DFT results

Within HSE06 on r2SCAN geometries, an In atom (bonded to 6 O; 3.93 Å from the defect) at an O vacancy (charge 0; the missing O was bonded to 2 In and 1 Ga; nearest metals Ga at 1.6 Å, In at 2.0 Å, In at 2.2 Å, Ga at 3.0 Å and In at 3.5 Å) in amorphous indium-gallium oxide (3:1 In:Ga) (remark: such values missed their lab check, which had only other elements; a learned potential made the glass) is found to have a C_Q (e²qQ/h) of ¹¹⁵In of 290 MHz.
Within LAK on r2SCAN geometries, an In atom (bonded to 5 O; 2.10 Å from the defect) at an O vacancy (charge +2; the missing O was bonded to 2 In, 1 Ga and 1 Zn; nearest metals Ga at 2.0 Å, In at 2.1 Å, In at 2.5 Å, Zn at 2.6 Å and Zn at 3.2 Å) in amorphous In-Ga-Zn oxide (In:Ga:Zn = 4:2:3) (remark: such values missed their lab check, which had only other elements; a learned potential made the glass) is found to have a C_Q (e²qQ/h) of ¹¹⁵In of -236 MHz.
Within r2SCAN, an In atom (bonded to 5 O; to 6 O without the defect; 2.07 Å from the defect) at an O vacancy (charge 0; the missing O was bonded to 4 In; nearest metals In at 1.6 Å, In at 2.1 Å, In at 2.1 Å and In at 2.7 Å) in amorphous In2O3 (remark: such values missed their lab check, which had only other elements; a learned potential made the glass; it may ionize in a larger cell) is found to have a C_Q (e²qQ/h) of ¹¹⁵In of -140 MHz and a quadrupole asymmetry parameter η of 0.10.
Within r2SCAN, an In atom (bonded to 5 O; to 6 O without the defect; 2.53 Å from the defect) at an O vacancy (charge 0; the missing O was bonded to 1 In, 1 Ga and 2 Zn; nearest metals Ga at 1.6 Å, Zn at 1.9 Å, Zn at 2.5 Å, In at 2.5 Å and Ga at 3.5 Å) in a-InGaZnO4 obtained at a quenching rate of 3 K ps⁻¹ (remark: such values missed their lab check, which had only other elements; a learned potential made the glass) is found to have a C_Q (e²qQ/h) of ¹¹⁵In of -440 MHz and a quadrupole asymmetry parameter η of 0.68.